Calculated properties

Q: What does HSE give for WAs2 [C2/m, no. 12]?
A: The calculated E_g is 0.00 eV.

Task: estimate the HSE result for AgZr2TeO8 [C2/m, no. 12].
Answer: calculated E_g 2.09 eV

Q: What does r²SCAN give for Pd7Ge2Bi [I4/mmm, no. 139]?
A: The calculated E_g is 0.00 eV.

Q: What does HSE give for SnGe4Te5 [Immm, no. 71]?
A: The calculated E_g is 0.24 eV.

Q: What does r²SCAN+rVV10 give for In8Bi3 [C2/m]?
A: The calculated E_g is 0.00 eV.

Q: What does HSE give for LaAgOS [Pcca]?
A: The calculated E_g is 3.38 eV.

Task: estimate the HSE result for SrCaCrNbO6 [Pc, no. 7].
Answer: calculated E_g 3.95 eV

Task: estimate the HSE result for Cs3Sn2Br3Cl4 [Immm, no. 71].
Answer: calculated E_g 1.39 eV